Simulation summary

r2SCAN predicts that monoclinic C17H12FNO3 in P21 has a r²SCAN bandgap excluding SOC of 2.97 eV.
r2SCAN predicts that α-cristobalite beryllium fluoride in P41212 has a r²SCAN bandgap excluding SOC of 9.22 eV.